Simulation summary

formula, space group, system, method, remark, result
Fe4 V15 W1, No. 123, -, r2SCAN + spin-orbit coupling, -, orbital moment per W atom (M ∥ c) 0.002 μB; m_orb(W) for M ∥ a -0.001 μB
Ba3 O1 Sb2, No. 55, holes in the valence band, r2SCAN + spin-orbit coupling, "The undoped crystal's own electrons and holes change the coefficient by 10 μV/K or more up to 10¹⁸ per cm³ at 600 K and up to 10¹⁹ at 900 K, and the second set's often at heavier doping and lower temperature too. Those values, of which some even have their sign reversed, hang on the gap, and on giving electrons and holes the same relaxation time. r2SCAN usually makes a gap too narrow. HSE06 gives these bands a gap of 0.90 eV", thermopower at 900 K for a doping level of 1e+18 cm⁻³ -47 μV/K
SrTiGeO5, P21/c, "neutral Ge vacancy, Ge-rich", r2SCAN, -, formation enthalpy 8.6 eV
La1 O9 Sb3, No. 63, "W on the Sb site, 8f (0, 0.38, 0.59)", r2SCAN with HSE06 band edges, further charges may be stable, (1+/0) donor level above the valence band 3.16 eV; (1+/0) donor level below the conduction band 0.35 eV
Co1 Ni1 Sc1 Si2, No. 119, -, r2SCAN + spin-orbit coupling, -, orbital moment per Sc atom (M ∥ c) 0.005 μB; orbital moment per Co atom (M ∥ c) 0.035 μB; m_orb(Sc) for M ∥ a 0.005 μB; m_orb(Co) for M ∥ a 0.028 μB
Cu2 Ga1 In1 S4, No. 82, -, r2SCAN, -, hole polaron effective mass 1.1 mₑ
Ba6 O2 Rh1, No. 12, -, r2SCAN+rVV10, -, density of electronic states at ε_F 0.43 per eV per atom
ZnIn2Te2Se2, C2, -, r2SCAN+rVV10, -, "rms vibrational amplitude of Te in the a direction at 298 K 0.113 Å; root mean square displacement (RMSD) of Te along the crystallographic b axis at 298 K 0.123 Å; root mean square atomic displacement (Te, ∥ c, 298 K) 0.116 Å; rms vibrational amplitude of Se in the a direction at 298 K 0.112 Å; root mean square displacement (RMSD) of Se along the crystallographic b axis at 298 K 0.118 Å; root mean square atomic displacement (Se, ∥ c, 298 K) 0.119 Å"
Al1 Au1 S2, No. 194, -, r2SCAN + spin-orbit coupling, -, Seebeck coefficient at zero doping and 900 K with 1/τ(E) ∝ DOS(E) -1045 μV/K
Al1 Ir1 Ru1 Y2, No. 44, -, r2SCAN, -, V_zz at the Ir nucleus -41.2 ×10²¹ V/m²; (V_xx − V_yy)/V_zz at the Ir site 0.45; size of the Ir NMR quadrupolar coupling C_Q 813 MHz; highest ν_NQR(Ir) 420 MHz
C3 In2 N6, No. 167, for T = 600 K, r2SCAN, -, κ_lat (c axis) 5.3 W/m·K
Ge1 Li2 O3, No. 36, Ge interstitial, r2SCAN with HSE06 band edges, further charges may be stable, "no-phonon line energy for electron trapping by the defect in charge state +4 3.77 eV; Franck–Condon relaxation energy on electron trapping by the +4 charge state 1.31 eV; ⟨ħω⟩ (e⁻ capture, initial q = +4) 46 meV; lower limit of the Huang-Rhys parameter for electron capture at q = +4 28.5; classical activation energy for non-radiative electron capture by a centre of charge +4 1.15 eV; vertical emission energy for radiative electron capture by the +4 state 2.46 eV"
Al2 Co1 Ir1, No. 225, -, r2SCAN, -, ħω of the lowest plasmon 21.91 eV; plasmonic quality factor −ε_1/ε_2 at 633 nm 0.13
Ba1 In1 Pt2, No. 194, -, r2SCAN, -, visible transmittance T_vis at a film thickness of 10 nm 43 %
γ-WO3, -, "Sb on the W site, site multiplicity 4, Wyckoff letter e, coordinates 0.03 0.03 0.28", r2SCAN with HSE06 band edges, -, "no-phonon line energy for electron trapping by the defect in charge state 0 1.99 eV; Franck–Condon relaxation energy on electron trapping by the 0 charge state 1.11 eV; ⟨ħω⟩ (e⁻ capture, initial q = 0) 56 meV; lower limit of the Huang-Rhys parameter for electron capture at q = 0 20.0; classical activation energy for non-radiative electron capture by a centre of charge 0 0.17 eV; vertical emission energy for radiative electron capture by the 0 state 0.88 eV"
Ag2CdSiSe2S2, C2, -, r2SCAN, -, Ag root mean square displacement (1D RMSD) at 0 K 0.059 Å; Cd root mean square displacement (1D RMSD) at 0 K 0.049 Å; Si root mean square displacement (1D RMSD) at 0 K 0.049 Å; Se root mean square displacement (1D RMSD) at 0 K 0.047 Å; S root mean square displacement (1D RMSD) at 0 K 0.055 Å